[LAK on r2SCAN geometries] amorphous InGaZnO4, H atom (neighbours Zn at 1.65 Å (which has 3 O), Zn at 1.71 Å (3 O); nearest O at 2.92 and 3.00 Å) at an O vacancy holding one H (charge +1; as H on metal; the missing O was bonded to 1 Ga and 3 Zn; nearest metals Zn at 1.8 Å, Zn at 1.9 Å, Zn at 2.6 Å, Ga at 3.0 Å and In at 3.4 Å) (remark: such values missed their lab check, which had only other elements; a learned potential made the glass; the sign means little, as η is near 1): ²H QCC (C_Q) = 0.044 MHz, EFG asymmetry parameter η = 0.90